Simulation summary

Compound  Method  Remark  Result
SnSe:Na ([Na] = 10^19.95 cm⁻³, growth temperature 570 °C, anion share 1)  VASP (PBEsol with hybrid band edges)  -  log10 p (cm^-3) 19.95; log10 of the solid solubility limit in atoms/cm³ 20.21; chemical-potential supersaturation -0.105 eV
WS$_2$:Nb ([Nb] = 10^20.32 cm⁻³, growth temperature 1100 °C, anion share 0.85)  Ours   (r2SCAN)  -  log10 p (cm^-3) 20.32; acceptor ionization energy E$_A$ 0.110 eV; log10 of the solid solubility limit in atoms/cm³ 20.87; chemical-potential supersaturation -0.401 eV
MoS$_2$:Nb ([Nb] = 10^19.8 cm⁻³, growth temperature 1100 °C, anion share 0.85)  Ours   (r2SCAN)  -  log10 p (cm^-3) 19.80; acceptor ionization energy E$_A$ 0.0980 eV; log10 of the solid solubility limit in atoms/cm³ 20.89; chemical-potential supersaturation -0.710 eV
lithium-doped SnS with a dopant concentration of 10^15.8 cm⁻³, annealed at 275 °C after growth at 400 °C, an anion share of 1 and a hydrogen partial pressure of 10^−2.5 bar  HSE (33% exact exchange) defect energies in mass action  hydrogen from H2 or its compound with the anion, whichever gives it the lower chemical potential  log10 p (cm^-3) 18.69; base-10 logarithm of the compensating charge per cubic centimeter 12.02; log10 of the solid solubility limit in atoms/cm³ 19.68; chemical-potential supersaturation -0.667 eV
CuBr:Li ([Li] = 10^15 cm⁻³, growth temperature 150 °C, anion share 1)  HSE (33% exact exchange) defect energies with mass action  -  log10 p (cm^-3) 18.82; chemical-potential supersaturation -0.549 eV
Ge, doped with 10^19.9 cm⁻³ Ga, grown at 850 °C  HSE (25% exact exchange in Si, 33% in Ge) defect energies with mass action  -  log10 p (cm^-3) 19.90; log10 of the solid solubility limit in atoms/cm³ 20.68; chemical-potential supersaturation -0.523 eV
CuI:Na ([Na] = 10^15.1 cm⁻³, growth temperature 200 °C, anion share 1)  VASP (PBEsol with hybrid band edges)  -  log10 p (cm^-3) 19.03; log10 of the solid solubility limit in atoms/cm³ 15.68; chemical-potential supersaturation -0.0549 eV
GaSb:Cd ([Cd] = 10^19 cm⁻³, growth temperature 400 °C, anion share 0.8)  VASP (PBEsol with hybrid band edges)  -  log10 p (cm^-3) 19.00; base-10 logarithm of the compensating charge per cubic centimeter 13.37; chemical-potential supersaturation -0.114 eV
niobium-doped MoSe$_2$ with a dopant concentration of 10^20.7 cm⁻³, annealed at 675 °C after growth at 1100 °C, an anion share of 0.75 and a hydrogen partial pressure of 10^−4 bar  Ours   (r2SCAN)  -  log10 p (cm^-3) 20.70; acceptor ionization energy E$_A$ 0.0840 eV; log10 of the solid solubility limit in atoms/cm³ 21.01; chemical-potential supersaturation -0.214 eV
AlSb, doped with 10^18.9 cm⁻³ Zn, grown at 525 °C with anion share 0.5 and 10^−2.5 bar of hydrogen  Ours   (r2SCAN)  -  log10 p (cm^-3) 18.90; log10 of the solid solubility limit in atoms/cm³ 19.99; chemical-potential supersaturation -0.380 eV
nitrogen-doped ZnTe with a dopant concentration of 10^17.5 cm⁻³, grown at 320 °C with anion share 0 and a hydrogen partial pressure of 10^0 bar  VASP (PBEsol)  -  log10 p (cm^-3) 16.12
Ga-doped Si (10^18.8 cm⁻³) grown at 950 °C  VASP (PBEsol with hybrid band edges)  -  log10 p (cm^-3) 18.71; acceptor ionization energy E$_A$ 0.0431 eV; base-10 logarithm of the compensating charge per cubic centimeter 12.44; log10 of the solid solubility limit in atoms/cm³ 19.59
400 °C-annealed SnS with a SnSe content of 10% and silver doping of 10^18.55 cm⁻³ (growth conditions: 400 °C, anion share 1, 10^−1.5 bar hydrogen)  Ours   (r2SCAN)  hydrogen from H2 or its compound with the anion, whichever gives it the lower chemical potential  log10 p (cm^-3) 19.79; base-10 logarithm of the compensating charge per cubic centimeter 13.04; log10 of the solid solubility limit in atoms/cm³ 19.38; chemical-potential supersaturation -0.119 eV
cubic BN doped with beryllium to a concentration of 10^18.82 cm⁻³ and annealed at 700 °C after growth at 1100 °C, anion share 0.3 and a hydrogen pressure of 10^−1 bar  Ours   (r2SCAN)  hydrogen from H2 or its compound with the anion, whichever gives it the lower chemical potential  log10 p (cm^-3) 18.13; base-10 logarithm of the compensating charge per cubic centimeter 14.89; chemical-potential supersaturation 0.803 eV
4H-SiC, doped with 10^19.3 cm⁻³ Al, grown at 1525 °C with anion share 1  Ours   (r2SCAN)  -  log10 p (cm^-3) 18.54; base-10 logarithm of the compensating charge per cubic centimeter 12.94; chemical-potential supersaturation -0.452 eV
beryllium-doped GaSe with a dopant concentration of 10^18.6 cm⁻³, annealed at 575 °C after growth at 900 °C, an anion share of 1 and a hydrogen partial pressure of 10^−2 bar  VASP (PBEsol with hybrid band edges)  -  log10 p (cm^-3) 13.64; acceptor ionization energy E$_A$ 0.297 eV; log10 of the solid solubility limit in atoms/cm³ 17.92; chemical-potential supersaturation 0.249 eV
beryllium-doped GaP with a dopant concentration of 10^17.7 cm⁻³, annealed at 550 °C after growth at 850 °C, an anion share of 0.45 and a hydrogen partial pressure of 10^−1 bar  HSE (33% exact exchange) defect energies in mass action  -  log10 p (cm^-3) 17.64; base-10 logarithm of the compensating charge per cubic centimeter 12.43
AlSb:Ge ([Ge] = 10^19 cm⁻³, growth temperature 900 °C, anion share 0.5)  VASP (PBEsol with hybrid band edges)  -  log10 p (cm^-3) 18.80; log10 of the solid solubility limit in atoms/cm³ 20.15; chemical-potential supersaturation -0.295 eV
GaAs:Be ([Be] = 10^18.05 cm⁻³, growth temperature 700 °C, anion share 0.9)  VASP (PBEsol with hybrid band edges)  -  log10 p (cm^-3) 18.01; log10 of the solid solubility limit in atoms/cm³ 19.72; chemical-potential supersaturation -0.658 eV
Ge with 35% Si, doped with 10^20.37 cm⁻³ Ga, grown at 900 °C with 10^−1.5 bar of hydrogen, annealed at 650 °C  HSE (25% exact exchange in Si, 33% in Ge) defect energies with mass action  -  log10 p (cm^-3) 20.37
WSe$_2$:Nb (30% WS$_2$, [Nb] = 10^19.7 cm⁻³, growth temperature 950 °C, anion share 0.7)  VASP (PBEsol with hybrid band edges)  -  log10 p (cm^-3) 18.77; chemical-potential supersaturation -0.581 eV
GaAs:Zn ([Zn] = 10^17 cm⁻³, growth temperature 800 °C, anion share 0)  Ours   (r2SCAN)  -  log10 p (cm^-3) 17.44; acceptor ionization energy E$_A$ 0.0222 eV; log10 of the solid solubility limit in atoms/cm³ 19.81; chemical-potential supersaturation -0.970 eV
solid solution of 5% Ge in Si grown at 700 °C and containing 10^15.4 Ga dopant atoms per cm³  VASP (PBEsol with hybrid band edges)  -  log10 p (cm^-3) 15.40; acceptor ionization energy E$_A$ 0.0413 eV; chemical-potential supersaturation -0.876 eV
GaAs:Be (40% GaP, [Be] = 10^17.15 cm⁻³, growth temperature 600 °C, anion share 0.7)  Ours   (r2SCAN)  -  log10 p (cm^-3) 17.12; chemical-potential supersaturation -0.893 eV
ZnTe:Li (45% CdTe, [Li] = 10^20.7 cm⁻³, growth temperature 1000 °C, anion share 1)  Ours   (r2SCAN)  -  log10 p (cm^-3) 20.42; base-10 logarithm of the compensating charge per cubic centimeter 19.47; log10 of the solid solubility limit in atoms/cm³ 21.00; chemical-potential supersaturation -0.0606 eV
GaP:Be ([Be] = 10^18.8 cm⁻³, growth temperature 900 °C, anion share 0.4)  VASP (PBEsol)  -  log10 p (cm^-3) 18.80; log10 of the solid solubility limit in atoms/cm³ 20.44; chemical-potential supersaturation -0.769 eV
WS$_2$:P ([P] = 10^19.7 cm⁻³, growth temperature 900 °C, anion share 0.6)  VASP (PBEsol with hybrid band edges)  -  log10 p (cm^-3) 18.01; acceptor ionization energy E$_A$ 0.246 eV; chemical-potential supersaturation 0.597 eV
Si with 20% Ge, doped with 10^19.15 cm⁻³ Ga, grown at 700 °C with 10^−3.5 bar of hydrogen, annealed at 400 °C  Ours   (r2SCAN)  -  log10 p (cm^-3) 19.15; log10 of the solid solubility limit in atoms/cm³ 20.04; chemical-potential supersaturation -0.316 eV
Si with 6% Ge, doped with 10^18.6 cm⁻³ B, grown at 900 °C  Ours   (r2SCAN)  -  log10 p (cm^-3) 18.60; acceptor ionization energy E$_A$ 0.0262 eV; chemical-potential supersaturation -0.284 eV
as-grown diamond (C) with 10^18.4 cm⁻³ B doping (growth temperature 1700 °C)  VASP (PBEsol)  -  log10 p (cm^-3) 17.09; chemical-potential supersaturation -1.54 eV
WSe$_2$:As ([As] = 10^20.25 cm⁻³, growth temperature 1000 °C, anion share 0.15)  VASP (PBEsol with hybrid band edges)  -  log10 p (cm^-3) 19.17; acceptor ionization energy E$_A$ 0.189 eV; base-10 logarithm of the compensating charge per cubic centimeter 13.06; chemical-potential supersaturation 0.260 eV
MoTe$_2$:As ([As] = 10^15.8 cm⁻³, growth temperature 800 °C, anion share 0.4)  VASP (PBEsol with hybrid band edges)  -  log10 p (cm^-3) 15.32; chemical-potential supersaturation -0.907 eV